SevenNet-l3i5+D3(BJ) (machine-learned potential) gives CsKGe2F6 (Pm) a transverse sound velocity v_t of the polycrystalline aggregate of 1.442 km s⁻¹ and a Debye temperature Θ_D from the average sound velocity of 174.6 K.